Al2La in Fd-3m, La–vacancy pair on the Al sublattice
functional: r²SCAN
remark: this method missed its lab check on diffusion in compounds
activation barrier for hopping: 1.73 eV
sum of defect formation energy and migration barrier, stoichiometric crystal at 300 °C: 4.40 eV

NbB2 in P6/mmm, Nb vacancy hopping, host-atom diffusion
functional: r²SCAN
remark: not checked against measurements; the ideal crystal is unstable in this method; activation energies built on it missed their lab check
migration barrier within the (001) plane: 5.96 eV
upper bound on the 3D migration barrier: 8.41 eV

CoSi in P2_13, Co-site vacancy
functional: RPBE
remark: the same calculation in r2SCAN missed its lab check on diffusion in compounds
activation barrier for hopping: 3.05 eV
sum of defect formation energy and migration barrier, stoichiometric crystal at 300 °C: 4.19 eV

diffusion of the Cu vacancy along the metastable form of the coincidence interface of Al-terminated θ-CuAl2(001) with N-terminated WC-type TaN(0001), coincidence-site match of 3:15 surface cells, θ = 15°, TaN strain 0.1%, -3.7%
functional: GGA-PBEsol
remark: the same calculation in r2SCAN missed its lab check; an idealized interface; the clean interface may be only metastable; a lower structure may exist
[010] migration barrier: 1.07 eV
[-100] migration barrier: 1.07 eV
migration barrier along the easiest direction, referenced to bulk: 0.29 eV
migration barrier in the easiest direction minus the bulk's, plus the segregation energy: -0.60 eV

IrO2 in P42/mnm, Cu migration by the interstitial mechanism
functional: optB86b-vdW on r²SCAN geometries
remark: not checked against measurements; a structure wasn't relaxed in its final electronic state
migration barrier Em (∥ [001]): 0.08 eV
activation energy for migration in three dimensions: 2.65 eV
solution energy at the highest saddle point, relative to bulk Cu: 3.07 eV

RuAl in Pm-3m, vacancy-mediated migration of Co, occupying the Al lattice site, associated with a missing Al atom
functional: PBEsol on r²SCAN geometries
remark: not checked against measurements; an upper bound; activation energies built on it missed their lab check
activation energy for migration in three dimensions: 3.13 eV
energy of the highest solute–vacancy exchange transition state above the lowest-energy solute–vacancy pair: 1.58 eV

Cu, Cu-vacancy-assisted migration of Cu-site Nb, path: the lowest for long-range travel
functional: RPBE
activation barrier for hopping: 0.57 eV

bcc Ta, C hopping between interstitial positions, path: the lowest for long-range travel
functional: GGA-PBEsol
activation barrier for hopping: 1.61 eV

3C-SiC in F-43m, N migration by the vacancy mechanism, path: the lowest for long-range travel, on C's site, paired with a vacancy of C, charge +2
functional: HSE
remark: the pair may not be bound; not checked against measurements
activation barrier for hopping: 4.43 eV

NbC in Fm-3m, Ru migration by the vacancy mechanism, on Nb's site, paired with a vacancy of Nb
functional: RPBE on r²SCAN geometries
remark: not checked against measurements; the ideal crystal is unstable in this method; activation energies built on it missed their lab check
activation energy for migration in three dimensions: 4.12 eV
energy of the highest solute–vacancy exchange transition state above the lowest-energy solute–vacancy pair: 2.72 eV

beta-Si3N4 in P63/m, B migration by the interstitial mechanism, path: the lowest for long-range travel along one line, charge -1
functional: GGA-PBEsol
remark: not checked against measurements
activation barrier for hopping: 0.95 eV

InP, In-vacancy-assisted migration of In-site Al, path: the lowest for long-range travel, charge -3
functional: GGA-PBEsol
activation barrier for hopping: 1.90 eV

ZrN in Fm-3m, Cu hopping between interstitial positions
functional: RPBE on r²SCAN geometries
remark: not checked against measurements
activation energy for migration in three dimensions: 0.90 eV
solution energy at the highest saddle point, relative to bulk Cu: 7.84 eV
energy cost of the true interstitial over the most stable form, where it replaces a host atom on its site: 0.19 eV
migration barrier for purely interstitial diffusion, without occupying a host lattice site: 0.71 eV

ZrB2 in P6/mmm, Zr vacancy hopping, host-atom diffusion
functional: RPBE on r²SCAN geometries
remark: not checked against measurements; activation energies built on it missed their lab check
migration barrier within the (001) plane: 5.93 eV
upper bound on the 3D migration barrier: 7.93 eV

GaAs, Sn hopping between interstitial positions, path: the lowest for long-range travel, charge +2
functional: GGA-PBEsol
activation barrier for hopping: 1.08 eV

the Rh vacancy on Rh/Si-terminated MnP-type RhSi(010), ideal cut
functional: RPBE
remark: the same calculation in r2SCAN missed its lab check on pure metals' adatoms; a lower path may exist
migration barrier across [100]: 2.44 eV
activation energy for diffusion perpendicular to [100] (formation + migration), stoichiometric crystal at 300 °C: 3.18 eV